* nitrogen on the oxygen site near the interface of a-Al2O3 on a-InGaZnO4, depth in a-InGaZnO4 = 6.6 Å, relative to interface 2: DFT-HSE06 (remark: one site in one model; a metastable level; includes a wider rearrangement of the stack; this method missed its lab check) 0/-1 CTL referenced to the VBM of amorphous InGaZnO4 1.01 eV
* rhenium (space group P63/mmc, #194), freestanding 4.02-nm-thick (0001)-oriented thin film, at 300 K, for charge transport in the [1-100] direction in a slab of 18 atomic planes: PBEsol on rescaled r2SCAN geometries (remark: not checked against measurements; a lower magnetic state may have been missed) ballistic electrical conductance per unit transverse length 54.5 G₀/nm, Sharvin conductance per unit cross section GSh/A 1.06 ×10¹⁵ S/m², area-normalized ballistic conductance relative to bulk 0.913, bulk-normalized conductivity (CRTA, same τ as bulk) 0.883
* clean rutile GeO2(110) slab, ordered monolayer of the thiol C4H10S (R-SH → RS* + H*, R = butyl, H* on a surface anion): BEEF-vdW on rev-vdW-DF2 geometries (remark: this kind of calculation missed its lab check; sensitive to the slab's thickness; at one density or more, not every molecule is bonded to the surface; at one density or more, protons moved, so the layer isn't quite the equation's product) optimal packing density among 2.8, 3.74 and 4.2 (lowest energy per molecule) 2.80 molecules/nm²
* α-Al2O3 (space group R-3c), Y on Al's site next to interstitial H, charge +1, atom: O with 1 H at 0.99 Å, 3 Al at 1.93 to 2.19 Å and 1 Y at 2.40 Å, 1.0 Å from the defect: DFT-r2SCAN ground-state partial charge on oxygen from Bader analysis -1.55 e, defect-induced change in the Bader charge on oxygen 0.12 e
* 2×1-reconstructed Ge(001), otherwise H-terminated, reaction Si2Cl6(g) → Si2Cl5* + Cl* (dissociative adsorption) at the two atoms of one dimer (bare Ge and bare Ge), surface cell area 2.56 nm²: transition-state theory on HSE06-D3(BJ)//r2SCAN+rVV10 with a ωB97M-V cluster correction (remark: r2SCAN+rVV10 missed its lab check on barriers; a barrierless path may exist) log10(rate/s⁻¹) per free site from the gas at 1 Torr, 300 °C 1.1, log10(rate/s⁻¹) per free site from the gas at 1 Torr, 400 °C 1.0, log10(rate/s⁻¹) per free site from the gas at 1 Torr, 500 °C 0.9, log10(k/s⁻¹) from the adsorbed state at 300 °C 7.4, log10(k/s⁻¹) from the adsorbed state at 400 °C 8.1, log10(k/s⁻¹) from the adsorbed state at 500 °C 8.6
* amorphous In-Ga-Zn-O (In:Ga:Zn = 3:2:1), O atom (bonded to 3 In; 3.19 Å from the defect) at an O vacancy holding one H (charge -1; as H on metal; the missing O was bonded to 1 In, 1 Ga and 2 Zn; nearest metals Ga at 1.8 Å, Zn at 2.1 Å, In at 2.4 Å, Zn at 2.7 Å and Ga at 3.2 Å): DFT-r2SCAN (remark: not checked against measurements; a learned potential made the glass; it may ionize in a larger cell; metals trap two of the electrons, and in HSE06 such forms are almost never as stable as charge +1; without the cell's charged background, about 0.2 eV higher per unit of positive charge; with the core hole its sign may differ) initial-state O 1s core-level binding energy shift relative to the O average in the defect-free film -0.34 eV, O 1s binding energy shift in the initial-state approximation, relative to the same atom without the defect -0.28 eV
* low-density a-InGaZnO4 (ρ = 5.53 g/cm³), In atom (with a share of the trapped electrons; neighbours O at 2.14, 2.21, 2.22 and 2.36 Å; H at 1.96 Å; nearest metal Zn at 2.80 Å; 1.93 Å from the defect) at an O vacancy with one H 2.2 Å away (charge -1; as H on metal; the missing O was bonded to 2 In and 1 Ga; the metals nearest to the vacant site are In at 1.4 Å, In at 1.9 Å, Ga at 2.9 Å, Zn at 3.0 Å and Ga at 3.1 Å): LAK ΔSCF on r2SCAN geometries (remark: not checked against measurements; a learned potential made the glass; it may ionize in a larger cell; metals trap two of the electrons, and in HSE06 such forms are almost never as stable as charge +1; without the cell's charged background, about 0.2 eV higher per unit of positive charge) XPS chemical shift ΔEb of the In 3d level relative to its mean in the defect-free film -0.50 eV
* amorphous In-Ga-Zn-O (In:Ga:Zn = 1:2:1), Ga atom (with a share of the trapped electrons; neighbours O at 1.95, 2.01 and 2.14 Å; nearest metal Zn at 2.51 Å; 1.68 Å from the defect) at an O vacancy (charge 0; the missing O was bonded to 1 In, 1 Ga and 1 Zn; nearest metals Ga at 1.7 Å, Zn at 1.7 Å, In at 2.9 Å, Ga at 3.1 Å and Ga at 3.2 Å): LAK on r2SCAN geometries (remark: such values missed their lab check; a learned potential made the glass; includes a lasting rearrangement of the glass) ⁷¹Ga QCC (C_Q) -34.8 MHz, electric field gradient asymmetry parameter 0.71
* amorphous In-Ga-Zn-O (In:Ga:Zn = 4:1:1), 18 non-hydroxyl O atoms (those within 4 Å of the defect) at an O vacancy holding two H (charge +2; as one H on metal and a hydroxyl; the missing O was bonded to 3 In and 1 Zn; nearest metals In at 2.1 Å, In at 2.3 Å, Zn at 2.3 Å, In at 2.6 Å and Ga at 3.3 Å): DFT-r2SCAN (remark: not checked against measurements; a learned potential made the glass; without the cell's charged background, about 0.2 eV higher per unit of positive charge) mean O 1s binding energy shift in the initial-state approximation, relative to the same atoms without the defect 0.23 eV
* single Y atom on suspended graphene with a hexavacancy (one C6 ring missing) whose 6 rim atoms are each saturated with one F, adsorbed state, 72-atom supercell of the sheet: r2SCAN+rVV10 WF, atom side 3.56 eV
* 4H-silicon carbide (space group P63mc, #186), Pd-on-Si substitution, 4H polytype, charge -1, spin 3/2, on the hexagonal site of Si, about C3v symmetry, nucleus: C with 3 Si at 1.84 Å and 1 Pd at 2.08 Å, 2.08 Å from the atom with the most spin, mean of 3 alike: r2SCAN on HSE06 geometries spin-up minus spin-down electron count in the atom's Voronoi cell 0.320 electrons
* gallium nitride, complex formed by interstitial Be and a B-on-Ga substitution, charge +1, spin 1/2, about Cs symmetry, nucleus: Ga with 4 N at 1.93 to 2.08 Å, 2.5 Å from the atom with the most spin, mean of 2 alike: PBEsol on HSE06 geometries (remark: this charge is never the stable one) ⁶⁹Ga quadrupolar coupling constant CQ 30.2 MHz, spin-up minus spin-down electron count in the atom's Voronoi cell 0.036 electrons
* gaseous ZnEt(iBu), name: ethyl(isobutyl)zinc: binary-encounter-Bethe (BEB) theory on G0W0 levels//ωB97X-D3(BJ) (remark: not checked against measurements) total ionisation cross section σ_ion for 70 eV electrons 21.1 Å², total ionisation cross section σ_ion for 100 eV electrons 20.6 Å², total ionisation cross section σ_ion for 200 eV electrons 16.7 Å², total ionisation cross section σ_ion for 500 eV electrons 10.2 Å², total ionisation cross section σ_ion for 1000 eV electrons 6.31 Å²
* indium phosphide, Co-on-In substitution, ground-state configuration in each charge state: DFT-HSE06 isotropic elastic dipole in charge state -1 with the Fermi level at the VBM (positive for lattice expansion) -6.0 eV
* α-cristobalite SiO2(101) with a single-silanol density of 4.9 nm⁻², gain peak (mostly the symmetric C-H stretch of CH3 bonded to N) in the infrared difference spectrum (after less before, reacting groups only, field normal to the surface, 20 cm-1 line width) of the step O-SiMe3* + ZrCp(NMe2)3 → O-Zr(C5H5)(NMe2)2* + SiMe3(NMe2) (earlier: SiMe3(NMe2) binds at O-H and loses NMe2 as HNMe2), 1.6 nm² supercell: r2SCAN+rVV10 (remark: not checked against measurements; the product may have lower forms) infrared intensity per cell of a single line as high as the gain peak 34 km/mol
* fluorinated monoclinic HfO2(-111) at a coverage of 18.3 F nm⁻², one impact of a neutral 25 eV Cl atom, normal-incidence trajectory, lateral offset 1.14 Å from F (1.0 Å above top) and 1.30 Å from Hf (0.5 Å below top), T = 0 K: r2SCAN molecular dynamics (remark: not checked against measurements; one trajectory, not a mean) number of bonds of the slab remaining broken among retained atoms, after relaxation 1, newly formed bond count in the slab among the atoms that remain, after relaxation 0.00
* Mo in place of one Si atom 2.6 Å below the Si/Ti-terminated Ti5Si3(0001) surface: rev-vdW-DF2 (remark: this method missed its lab check on pure metals) E_f(Mo_Si) with respect to solid Mo and Si 2.57 eV, energy change on moving the impurity to this site from an equivalent site 5.1 Å below the surface -0.31 eV
* adsorbate-free Si(100) with buckled Si-Si dimers in a p(2×2) arrangement, Cl atom (bonded to Si of the surface; one of 2 alike) of reacted MoCl5 (split into Cl3Mo (on Si) and 2 × Cl (on Si)), coverage = 0.85/nm2: r2SCAN on r2SCAN+rVV10 geometries (remark: other products may be lower) Bader effective charge of chlorine in the ground state -0.75 e, Q_Bader of Cl (final state, incl. core-hole charge) -0.02 e, screening electrons gained by the adsorbate with the core hole (Bader count, which overstates charge transfer) 0.15, CLS_max − CLS_min for Cl 2p3/2 over like atoms (initial state) 0.10 eV
* CoSi2(111) (bare, Si-Co-Si termination), surface Co atom (bonded to 7 Si, and to W of the adsorbate; 0.7 Å below the adsorbate-free surface's top heavy atom) beside intact adsorbed WOCl4, coverage = 0.91/nm2: r2SCAN ΔSCF on r2SCAN+rVV10 geometries (remark: its lab check passed, but had no case like this; partly dissociated, with a bond stretched by over 18%; at best metastable, as a reacted form is lower) Co 2p3/2 chemical shift referenced to the substrate's own Co 2p3/2 line -0.01 eV, Co 2p3/2 core-level shift excluding final-state screening, relative to the same line of the substrate 0.06 eV, final-state component of the Co 2p3/2 CLS (referenced to the substrate line) -0.07 eV
* ZrSiO4 (space group I41/amd), interstitial H next to interstitial H, charge +1, spin 1/2, about C1 symmetry, nucleus: O with 1 Si at 1.61 Å and 2 Zr at 2.17 to 2.20 Å, 2.17 Å from the atom with the most spin: DD-PBE0 on HSE06 geometries (remark: this charge is never the stable one; the sign means little, as η is near 1) e²qQ/h for ¹⁷O 2.73 MHz
* SnSSe (Se-Sn-S from the bottom) on ZrS2 bilayer with the top layer displaced halfway from the AbC AbC toward the AbC BcA stacking, registry given bottom first, anions in caps, strained to a shared lattice constant a: DFT (LDA) (remark: not checked against measurements) E − E(AbC AbC) 22.98 meV per unit cell, interlayer distance between facing atomic planes 2.976 Å, change in electrostatic potential from the bottom vacuum to the top vacuum -232.9 mV
* gaseous B(SH)2, name: bis(sulfanyl)boron: binary-encounter-Bethe (BEB) theory on G0W0 levels//ωB97X-D3(BJ) (remark: not checked against measurements) electron-impact ionisation rate coefficient for Maxwellian electrons at kT = 2 eV 4.6e-16 m³/s, electron-impact ionisation rate coefficient for Maxwellian electrons at kT = 3 eV 3.2e-15 m³/s, electron-impact ionisation rate coefficient for Maxwellian electrons at kT = 5 eV 1.8e-14 m³/s, electron-impact ionisation rate coefficient for Maxwellian electrons at kT = 10 eV 8.5e-14 m³/s
* reaction AlH3(N(CH3)3)* → AlH2(N(CH3)3)* + H* on Al-terminated γ-TiAl(110) precovered with 6.6 I per nm², 1.37 nm² surface supercell: r2SCAN+rVV10//rev-vdW-DF2 (remark: the same calculation in rev-vdW-DF2 missed its lab check on clean surfaces' barriers; the layer rearranges into a higher form than its reference, and a lower one may exist; it may split as it lands; the surface itself rearranges; may include a further rebuilding of the surface; no saddle was found on the path; the slab's lower magnetic state isn't used) peak energy of the proposed reaction pathway with respect to the adsorbed reactant 0.05 eV
* (111) surface of platinum with 25% of its fcc hollows occupied by oxygen in a 2×2 superstructure, O atom (in CO; bonded to C) of the adsorbed product of the step Ru(dmbd)(CO)3 → Ru(dmbd)(CO)2* + CO* (dmbd = 2,3-dimethylbutadiene), coverage = 0.94/nm2: RPBE ΔSCF on r2SCAN+rVV10 geometries (remark: its lab check passed, but had no case like this; the program warned about the relaxation's electronic state; the product may have lower forms) O 1s binding energy (referenced to the Fermi level, calibrated to one measured line) 532.74 eV
* Ti(NMe2)4 adsorbed on a free monolayer of WS2, 0.72 intact molecules per nm²: ωB97M-V//r2SCAN+rVV10 (remark: not checked against measurements) binding energy to the surface (negative if bound) -0.81 eV
* (CH3)2NNH2 adsorbed on the MeCp-precovered Rh(111) surface (1.9 MeCp/nm²), 1.57 nm² surface supercell: rev-vdW-DF2 shortest N-Rh distance (adsorbate N, surface Rh) 2.22 Å, d(C–N) in the adsorbate 1.48 Å, intramolecular N–N bond length of the adsorbed species 1.46 Å
* (CH3)3CNH2 adsorbed on a (111) iridium surface already carrying 1.9 ethylcyclopentadienyl ligands per square nanometer, 1.61 nm² surface supercell: rev-vdW-DF2 shortest N-Ir distance (adsorbate N, surface Ir) 2.19 Å, length of the longest C-C bond within the adsorbed species 1.54 Å, d(C–N) in the adsorbate 1.51 Å
* nitrogen on the oxygen site near the interface of a-SiO2 on a-InGaZnO4, at a depth of 1.3 Å in amorphous InGaZnO4 from interface 1, with 1 Ga and 2 In nearest neighbors: DFT-HSE06 (remark: one site in one model; shallow levels aren't counted; includes a wider rearrangement of the stack; a lower state of another sort isn't counted; a more oxidized form may be more stable) lowest-formation-energy charge state with the Fermi level at the valence band edge of amorphous InGaZnO4 5 e, stable defect charge for the Fermi level at the bottom of the conduction band of amorphous InGaZnO4 -1 e
* hydroxyl-terminated wurtzite ZnO(0001) with bridging OH at a surface density of 5.6 nm⁻², surface Zn atom (bonded to 3 O, and to F of the adsorbate; 1.4 Å below the adsorbate-free surface's top heavy atom) beside reacted ClF3 (split into ClF2 (on O and Zn) and F (on Zn)), coverage = 0.92/nm2: PBEsol ΔSCF on r2SCAN+rVV10 geometries (remark: its lab check passed, but had no case like this; the slab has an unscreened polarization field; the slab's own field lowers the top's lines by roughly 0.2 eV against the substrate's; other products may be lower) Zn 2p3/2 chemical shift referenced to the substrate's own Zn 2p3/2 line 0.30 eV
* Al7BN8 (space group Cm, #8), Co-on-B substitution, ordered alloy: DFT-HSE06 (remark: this method missed its lab check on levels) zero-phonon transition energy for electron capture by the q = 0 defect 3.46 eV, reorganisation energy λ for electron capture by a centre of charge 0 0.68 eV, average phonon energy for electron capture in charge state 0 89 meV, lower bound on the Huang–Rhys factor S for electron capture in charge state 0 7.7, classical electron capture barrier ΔEb (initial charge 0) 2.82 eV, vertical emission energy for radiative electron capture by the 0 state 2.77 eV
* Al3Pd2 (space group P-3m1, #164), freestanding 3-nm-thick (10-10)-oriented thin film, 25-layer slab, Al-terminated on both sides: PBEsol on rescaled r2SCAN geometries Fermi-level DOS per atom 0.242 states/(eV atom)
* pristine copper (110) substrate, C atom (in C3H9Si; bonded to 3 H and Si; one of 3 alike) of the adsorbed product of the step SiMe3(NMe2) → SiMe3* + NMe2*, coverage = 0.93/nm2: RPBE ΔSCF on r2SCAN+rVV10 geometries (remark: not checked against measurements; the product may have lower forms) core-level C 1s binding-energy shift (relative to C bonded to 3 H and Si in gaseous SiMe3(NMe2), after adding the adsorbate-free surface's work function) -1.60 eV